Relaxed structures from a DFT study of interstitial Li at the perfect basal screw dislocation in GaN (P63mc)

They can include metastable forms and reference structures, such as a clean host or a free molecule. Learned potentials proposed many of the starting structures, and made any amorphous part.

The defect in the dipole's cell (Ga288LiN288, charge +1), relaxed in r2SCAN:
577
Lattice="16.6421 -15.5336 1.5917 16.5744 15.5336 -1.592 0 0 12.7345" pbc="T T T"
N 23.266 7.456 -0.738
Ga 10.379 8.05 -0.576
Ga 21.431 8.115 -0.554
N 21.415 4.909 -0.481
N 21.438 10.059 -0.509
Ga 12.22 5.486 -0.412
Ga 17.725 5.524 -0.368
N 12.22 7.431 -0.45
N 17.738 7.467 -0.429
Ga 15.896 8.097 -0.398
N 15.908 10.043 -0.377
Ga 12.232 10.651 -0.429
Ga 17.742 10.693 -0.391
N 15.898 4.865 -0.336
N 17.746 12.639 -0.305
Ga 15.909 13.272 -0.257
N 12.2 2.256 -0.202
N 17.712 2.277 -0.218
Ga 15.874 2.918 -0.19
Ga 17.728 0.332 0.027
N 15.916 -0.322 0.089
N 21.409 -0.31 0.057
Ga 12.232 0.312 0.158
N 3.863 2.284 0.227
Ga 29.746 2.91 0.229
N 17.763 -2.902 0.3
Ga 15.919 -2.273 0.276
N 12.242 -2.922 0.371
Ga 21.487 -2.287 0.428
N 10.426 -0.325 0.363
N 26.011 2.229 0.386
Ga 10.41 -2.268 0.518
N 10.4 -5.498 0.634
Ga 7.606 2.903 0.575
N 7.61 4.852 0.636
Ga 26.055 5.498 0.601
Ga 23.31 -4.896 0.766
Ga 24.236 2.934 0.846
Ga 24.202 8.099 0.837
Ga 6.702 -4.835 0.916
N 23.283 -2.949 0.856
N 24.208 4.867 0.877
N 27.041 -5.543 1.03
N 6.692 -2.884 0.955
Ga 9.443 5.473 0.988
N 9.437 7.421 0.997
N 20.496 7.484 1.049
Ga 20.48 5.549 1.116
Ga 20.506 10.696 1.101
Ga 4.858 -2.26 1.176
Ga 27.076 -2.293 1.224
N 9.391 2.244 1.241
N 20.447 2.294 1.248
N 13.145 4.85 1.199
N 18.652 4.885 1.225
Ga 14.974 5.503 1.247
N 14.981 7.449 1.194
Ga 13.14 8.077 1.15
Ga 18.655 8.114 1.156
N 13.154 10.022 1.164
N 18.667 10.057 1.189
Ga 14.986 10.677 1.221
N 28.899 -2.938 1.288
Ga 6.644 0.357 1.326
Ga 18.613 2.942 1.35
N 14.998 12.624 1.322
Ga 18.666 13.279 1.295
N 27.113 -0.353 1.445
N 4.842 -0.311 1.404
N 14.961 2.265 1.417
Ga 13.125 2.905 1.379
N 32.557 -0.314 1.51
Ga 1.162 0.337 1.511
Ga 28.899 0.311 1.521
N 18.644 -0.317 1.647
Ga 20.425 0.361 1.585
Ga 14.982 0.318 1.665
N 15.007 -13.258 1.755
Ga 18.681 -12.605 1.774
N 13.167 -0.328 1.762
N 28.82 2.264 1.817
N 18.695 -10.654 1.928
Ga 15.009 -10.031 1.932
N 15.002 -2.913 1.883
Ga 13.163 -2.277 1.935
Ga 18.682 -2.273 1.885
Ga 9.441 0.317 1.948
Ga 4.795 2.932 1.859
N 13.171 -10.674 1.992
Ga 20.532 -10.018 2.019
N 15.002 -8.08 1.994
Ga 18.691 -7.438 2.018
N 18.695 -5.483 1.998
Ga 15.002 -4.864 1.982
N 20.524 -2.89 2.013
N 6.59 2.247 2.043
Ga 26.985 2.889 1.969
N 20.531 -8.069 2.119
Ga 13.161 -7.452 2.055
N 13.166 -5.503 2.062
Ga 20.534 -4.855 2.089
N 9.461 -8.086 2.214
Ga 9.471 -4.851 2.239
N 9.462 -2.903 2.15
N 26.981 4.843 2.159
Ga 6.661 5.486 2.221
Ga 24.245 -7.468 2.356
N 24.259 -5.516 2.364
N 24.487 -0.423 2.396
N 23.265 7.462 2.445
N 7.633 -5.485 2.483
Ga 24.302 -2.297 2.466
Ga 7.641 -2.249 2.537
N 23.169 2.336 2.503
Ga 23.265 5.518 2.485
Ga 26.109 -4.899 2.607
N 10.387 4.84 2.615
Ga 10.377 8.057 2.603
Ga 21.429 8.115 2.627
N 21.411 4.917 2.703
N 12.217 7.433 2.734
N 21.437 10.06 2.674
N 26.12 -2.964 2.753
N 3.927 -2.89 2.767
N 7.691 -0.309 2.758
Ga 10.372 2.898 2.832
Ga 21.354 2.993 2.794
N 15.896 4.866 2.848
Ga 12.218 5.487 2.771
Ga 17.723 5.525 2.815
N 17.738 7.468 2.754
Ga 15.896 8.097 2.786
N 15.908 10.043 2.808
Ga 12.227 10.657 2.752
Ga 17.742 10.693 2.792
Ga 29.807 -2.276 2.903
Ga 23.062 0.482 2.936
N 17.747 12.64 2.879
Ga 15.91 13.272 2.928
Ga 3.907 0.349 3.047
N 12.2 2.255 2.981
N 17.706 2.279 2.967
Ga 15.869 2.919 2.993
N 2.088 -0.307 3.076
N 29.824 -0.328 3.092
Ga 26.112 0.28 3.076
Ga 31.637 0.327 3.123
N 21.38 -0.303 3.238
Ga 17.711 0.333 3.214
N 17.762 -13.25 3.345
N 15.903 -0.323 3.275
Ga 12.232 0.312 3.34
Ga 15.93 -12.613 3.359
N 3.863 2.284 3.412
Ga 29.749 2.912 3.414
N 15.934 -10.663 3.512
Ga 17.77 -10.021 3.524
N 17.759 -2.903 3.485
Ga 15.916 -2.274 3.459
N 10.426 -0.325 3.546
N 21.461 -10.652 3.612
Ga 12.246 -10.039 3.605
N 17.767 -8.07 3.603
Ga 15.925 -7.445 3.586
N 15.928 -5.493 3.578
Ga 17.764 -4.857 3.577
N 12.242 -2.921 3.554
Ga 21.481 -2.281 3.606
N 26.009 2.244 3.566
N 12.233 -8.088 3.654
Ga 21.466 -7.443 3.724
N 21.472 -5.485 3.7
Ga 12.24 -4.867 3.658
Ga 10.41 -2.267 3.7
Ga 10.397 -7.444 3.792
N 10.4 -5.495 3.818
Ga 7.607 2.904 3.76
N 7.611 4.852 3.821
Ga 26.054 5.501 3.782
N 23.3 -8.095 3.919
Ga 23.316 -4.864 3.931
N 23.293 -2.908 3.996
Ga 24.227 2.934 4.009
Ga 24.203 8.105 4.019
Ga 6.702 -4.834 4.099
N 6.692 -2.883 4.138
N 24.206 4.871 4.056
N 27.036 -5.533 4.205
Ga 9.443 5.477 4.17
N 9.435 7.426 4.177
N 20.495 7.489 4.233
Ga 20.476 5.554 4.298
Ga 13.139 8.079 4.332
Ga 18.654 8.116 4.339
N 13.152 10.025 4.345
Ga 20.505 10.697 4.285
Ga 4.858 -2.259 4.359
Ga 27.053 -2.286 4.387
N 9.391 2.244 4.425
N 20.439 2.303 4.433
N 13.144 4.851 4.383
N 18.649 4.889 4.409
Ga 14.972 5.505 4.43
N 14.98 7.451 4.377
N 18.667 10.059 4.373
Ga 14.984 10.678 4.403
N 28.884 -2.932 4.466
Ga 6.645 0.358 4.51
Ga 18.605 2.947 4.533
N 14.993 12.625 4.504
Ga 18.666 13.28 4.478
N 4.842 -0.311 4.588
N 27.102 -0.343 4.616
N 14.958 2.266 4.602
Ga 13.123 2.906 4.564
N 32.556 -0.313 4.696
Ga 1.162 0.338 4.696
Ga 28.893 0.313 4.7
N 18.635 -0.317 4.831
Ga 20.408 0.373 4.761
N 15.01 -13.257 4.94
N 13.163 -0.328 4.947
Ga 14.976 0.319 4.851
Ga 18.682 -12.604 4.958
N 28.817 2.266 4.998
Ga 4.795 2.934 5.042
N 18.695 -10.653 5.112
Ga 15.01 -10.03 5.116
N 15 -2.913 5.067
Ga 13.161 -2.276 5.119
Ga 18.678 -2.273 5.067
Ga 9.442 0.317 5.131
Ga 26.985 2.897 5.148
N 13.173 -10.672 5.176
Ga 20.532 -10.017 5.202
N 15.003 -8.08 5.178
Ga 13.162 -7.451 5.238
Ga 18.692 -7.438 5.201
N 13.165 -5.502 5.246
N 18.696 -5.483 5.181
Ga 15.001 -4.864 5.166
N 20.523 -2.887 5.195
N 6.59 2.248 5.227
N 20.531 -8.067 5.3
Ga 20.535 -4.854 5.268
N 9.463 -2.901 5.334
N 26.982 4.849 5.341
N 9.461 -8.083 5.397
Ga 9.472 -4.848 5.422
Ga 6.663 5.49 5.404
Ga 24.243 -7.461 5.533
N 24.256 -5.505 5.537
Ga 24.302 -2.305 5.613
N 24.498 -0.438 5.629
N 23.264 7.47 5.627
N 7.634 -5.48 5.666
Ga 7.641 -2.248 5.72
N 23.168 2.356 5.664
Ga 23.264 5.529 5.661
Ga 26.109 -4.895 5.786
N 10.386 4.843 5.798
Ga 10.376 8.057 5.783
Ga 21.428 8.12 5.81
N 26.118 -2.962 5.931
N 7.691 -0.308 5.942
N 21.41 4.925 5.886
N 12.217 7.434 5.917
N 17.737 7.47 5.938
N 21.437 10.063 5.857
Ga 12.227 10.657 5.934
N 3.927 -2.889 5.951
Ga 23.05 0.496 6.004
Ga 10.372 2.9 6.016
Ga 21.349 3.003 5.974
N 15.895 4.866 6.032
Ga 12.218 5.488 5.955
Ga 17.721 5.527 5.999
Ga 15.895 8.099 5.969
N 15.907 10.044 5.99
Ga 17.741 10.695 5.976
Ga 29.8 -2.274 6.081
N 17.745 12.641 6.062
Ga 15.908 13.273 6.11
Ga 3.908 0.35 6.231
N 12.2 2.256 6.166
N 17.704 2.279 6.152
Ga 15.867 2.921 6.178
N 2.088 -0.306 6.26
N 29.814 -0.325 6.275
Ga 26.122 0.288 6.252
Ga 31.63 0.327 6.306
N 21.385 -0.296 6.41
Ga 17.706 0.334 6.399
N 17.762 -13.249 6.53
Ga 15.93 -12.613 6.544
N 15.901 -0.323 6.46
Ga 12.232 0.313 6.526
Ga 15.913 -2.274 6.642
N 3.863 2.285 6.595
Ga 29.744 2.912 6.598
N 15.934 -10.663 6.697
Ga 17.77 -10.021 6.708
N 12.242 -2.92 6.739
N 17.756 -2.904 6.666
N 10.426 -0.325 6.732
N 26.009 2.249 6.744
N 21.462 -10.648 6.796
Ga 12.246 -10.037 6.788
N 12.233 -8.086 6.837
N 17.768 -8.069 6.786
Ga 15.925 -7.445 6.77
N 15.928 -5.493 6.762
Ga 12.24 -4.866 6.842
Ga 17.763 -4.859 6.76
Ga 21.482 -2.279 6.779
Ga 21.465 -7.445 6.906
N 21.47 -5.488 6.88
Ga 10.41 -2.267 6.885
Ga 7.606 2.905 6.943
Ga 10.398 -7.442 6.975
N 10.401 -5.493 7.002
N 7.61 4.854 7.004
Ga 26.059 5.509 6.964
N 23.302 -8.088 7.102
Ga 23.313 -4.874 7.106
N 23.292 -2.917 7.156
Ga 24.237 2.967 7.161
N 24.21 4.891 7.229
Ga 24.202 8.102 7.205
Ga 6.702 -4.833 7.283
N 6.693 -2.883 7.322
N 27.035 -5.534 7.384
Ga 9.442 5.479 7.353
N 9.434 7.429 7.359
N 20.494 7.494 7.416
Ga 4.858 -2.259 7.543
Ga 20.475 5.562 7.48
Ga 13.139 8.079 7.515
Ga 18.653 8.118 7.523
N 13.152 10.025 7.527
Ga 20.505 10.697 7.469
N 28.884 -2.93 7.647
Ga 27.056 -2.286 7.56
N 9.391 2.245 7.609
N 20.442 2.3 7.616
N 13.144 4.851 7.566
N 18.65 4.889 7.592
Ga 14.973 5.505 7.615
N 14.98 7.451 7.561
N 18.666 10.061 7.556
Ga 14.984 10.678 7.586
Ga 6.645 0.358 7.693
Ga 13.124 2.906 7.748
Ga 18.604 2.947 7.717
N 14.993 12.625 7.687
Ga 18.665 13.279 7.662
N 4.843 -0.31 7.771
N 27.085 -0.342 7.806
N 14.96 2.267 7.788
N 32.554 -0.313 7.877
Ga 1.16 0.338 7.878
Ga 28.884 0.312 7.886
Ga 20.402 0.366 7.941
N 18.636 -0.321 8.013
Ga 14.98 0.32 8.039
N 15.006 -13.257 8.123
Ga 18.682 -12.603 8.142
N 13.166 -0.328 8.133
Ga 18.67 -2.277 8.248
N 28.81 2.265 8.183
Ga 4.795 2.934 8.226
N 18.696 -10.652 8.296
Ga 15.009 -10.031 8.3
N 15.002 -2.913 8.253
Ga 13.162 -2.276 8.305
Ga 9.442 0.318 8.316
Ga 26.976 2.894 8.335
N 13.171 -10.673 8.361
Ga 20.533 -10.015 8.386
N 15.002 -8.08 8.362
Ga 13.161 -7.451 8.423
Ga 18.69 -7.439 8.385
N 13.166 -5.502 8.43
N 18.694 -5.484 8.365
Ga 15.002 -4.864 8.351
Ga 20.533 -4.865 8.447
N 20.516 -2.896 8.361
N 6.59 2.248 8.41
N 20.533 -8.063 8.486
N 9.463 -2.902 8.518
N 26.976 4.845 8.527
N 9.463 -8.078 8.58
Ga 9.472 -4.851 8.607
Ga 6.662 5.491 8.587
Ga 24.242 -7.453 8.719
N 24.253 -5.492 8.725
Ga 24.319 -2.358 8.741
N 23.175 2.425 8.811
N 23.266 7.459 8.814
N 7.633 -5.482 8.851
Ga 7.641 -2.248 8.904
N 24.454 -0.466 8.946
Ga 23.016 0.588 8.925
Ga 23.269 5.513 8.852
Ga 26.115 -4.904 8.969
N 10.386 4.844 8.981
Ga 10.378 8.052 8.967
Ga 21.431 8.115 8.996
N 21.437 10.06 9.041
N 26.126 -2.968 9.106
N 3.927 -2.889 9.134
N 7.691 -0.308 9.126
N 21.405 4.936 9.068
Ga 12.219 5.487 9.139
N 12.219 7.433 9.1
N 17.738 7.469 9.122
Ga 12.231 10.655 9.118
Ga 10.372 2.901 9.199
Ga 21.336 3.023 9.156
N 15.898 4.866 9.216
Ga 17.725 5.526 9.185
Ga 15.896 8.098 9.153
N 15.907 10.044 9.174
Ga 17.741 10.694 9.16
N 17.745 12.64 9.246
Ga 29.799 -2.275 9.265
N 12.2 2.256 9.35
N 17.711 2.279 9.337
Ga 15.908 13.272 9.293
N 2.087 -0.306 9.442
Ga 3.907 0.35 9.414
Ga 15.873 2.919 9.363
N 29.814 -0.327 9.456
Ga 26.121 0.281 9.451
Ga 31.63 0.326 9.488
N 15.912 -0.322 9.646
N 21.452 -0.304 9.579
Ga 17.722 0.334 9.592
N 17.761 -13.249 9.712
Ga 15.928 -12.614 9.727
Ga 12.232 0.313 9.71
Ga 15.917 -2.273 9.829
N 3.863 2.284 9.778
Ga 29.743 2.91 9.781
N 15.933 -10.663 9.88
Ga 17.769 -10.021 9.892
N 15.929 -5.493 9.946
Ga 17.765 -4.857 9.947
N 12.242 -2.921 9.923
N 17.763 -2.901 9.855
Ga 21.447 -2.323 9.949
N 10.426 -0.325 9.915
N 26.003 2.234 9.933
N 21.462 -10.648 9.979
Ga 12.243 -10.04 9.973
N 12.232 -8.088 10.022
N 17.767 -8.07 9.97
Ga 15.925 -7.445 9.954
Ga 12.24 -4.867 10.027
Ga 21.468 -7.437 10.092
N 21.477 -5.474 10.067
Ga 10.41 -2.268 10.069
Ga 7.606 2.905 10.126
Ga 10.396 -7.446 10.162
N 10.4 -5.496 10.187
N 7.61 4.854 10.186
Ga 26.047 5.489 10.152
N 23.302 -8.087 10.285
Ga 23.322 -4.851 10.305
N 23.309 -2.879 10.367
Ga 24.218 2.896 10.396
N 24.199 4.844 10.426
Ga 24.202 8.1 10.389
Ga 6.702 -4.835 10.467
N 6.692 -2.884 10.506
Li 23.526 -0.95 10.541
Ga 9.443 5.478 10.537
N 9.436 7.429 10.545
N 27.039 -5.538 10.567
N 20.496 7.49 10.603
Ga 4.858 -2.26 10.727
Ga 27.054 -2.292 10.75
N 13.145 4.85 10.75
Ga 20.479 5.557 10.673
N 14.981 7.45 10.744
Ga 13.139 8.077 10.7
Ga 18.654 8.116 10.708
N 13.152 10.023 10.712
N 18.666 10.059 10.74
Ga 20.506 10.695 10.653
N 28.885 -2.933 10.83
N 9.39 2.245 10.792
N 20.461 2.301 10.793
N 18.654 4.886 10.777
Ga 14.974 5.504 10.798
Ga 14.985 10.677 10.771
Ga 18.666 13.279 10.845
Ga 6.645 0.358 10.876
Ga 13.125 2.906 10.931
Ga 18.619 2.942 10.903
N 14.995 12.624 10.871
N 27.098 -0.352 10.991
N 4.842 -0.311 10.954
N 14.961 2.266 10.97
N 32.555 -0.313 11.059
Ga 1.161 0.337 11.061
Ga 28.891 0.309 11.072
Ga 20.476 0.37 11.124
N 18.68 -0.311 11.193
Ga 14.982 0.319 11.221
N 15.005 -13.257 11.306
Ga 18.682 -12.604 11.325
N 13.167 -0.328 11.315
N 15.002 -2.913 11.436
Ga 18.684 -2.268 11.437
N 28.813 2.262 11.366
Ga 4.795 2.934 11.409
N 13.17 -10.675 11.544
N 18.695 -10.653 11.479
Ga 15.008 -10.031 11.483
N 15.002 -8.08 11.546
N 18.697 -5.484 11.549
Ga 15.002 -4.864 11.534
Ga 13.163 -2.277 11.488
Ga 9.441 0.317 11.499
Ga 26.977 2.885 11.523
Ga 20.532 -10.016 11.568
Ga 13.161 -7.453 11.607
Ga 18.691 -7.439 11.569
N 13.166 -5.503 11.614
Ga 20.536 -4.86 11.641
N 20.528 -2.891 11.564
N 6.59 2.248 11.593
N 20.532 -8.065 11.665
N 9.462 -2.903 11.702
N 26.977 4.839 11.711
N 9.458 -8.092 11.765
Ga 9.471 -4.85 11.791
Ga 6.662 5.489 11.771
Ga 24.243 -7.458 11.902
N 24.258 -5.496 11.911
N 7.633 -5.485 12.035
Ga 23.268 5.51 12.036
Ga 24.373 -2.396 12.141
Ga 7.641 -2.249 12.088
N 24.494 -0.503 12.056
N 23.186 2.311 12.074
Ga 26.128 -4.926 12.161
N 10.387 4.842 12.164
N 26.174 -2.996 12.317
N 3.927 -2.89 12.318
N 7.69 -0.308 12.309
Ga 21.368 2.983 12.348
Ga 29.801 -2.277 12.45
Ga 10.372 2.899 12.382
N 2.088 -0.307 12.626
N 29.82 -0.329 12.64
Ga 3.907 0.349 12.597
Ga 26.127 0.259 12.642
Ga 23.112 0.486 12.626
Ga 31.634 0.326 12.672
N 17.761 -13.25 12.896
Ga 15.928 -12.614 12.91
N 15.933 -10.664 13.063
Ga 17.77 -10.022 13.076
Ga 15.925 -7.445 13.137
N 15.93 -5.493 13.129
Ga 17.766 -4.857 13.129
N 21.461 -10.649 13.162
Ga 12.242 -10.042 13.155
N 12.231 -8.089 13.205
N 17.768 -8.07 13.154
Ga 12.239 -4.868 13.209
Ga 10.395 -7.448 13.343
Ga 21.462 -7.449 13.276
N 21.466 -5.493 13.253
N 23.302 -8.09 13.468
